K2Sb2SSe3 (P1), at 6 gigapascals by HSE → electron effective mass m* 0.30 m0
Na2AuGaF6 (C2/m), under biaxial strain of +0.5% in the (100) plane by HSE → electron effective mass m* 0.80 m0